Calculated properties

When CsUNpO6 in Imma is calculated with r2SCAN, the volume is 19.3 Å³/atom. We ran r2SCAN on La4SnGe in P21/m and found that its volume is 31.7 Å³/atom. When ScNi4Ga2 in Fmmm is calculated with r2SCAN, the volume is 12.9 Å³/atom. When Fe3Co3Ni2 in Immm is calculated with r2SCAN, the volume is 11.2 Å³/atom.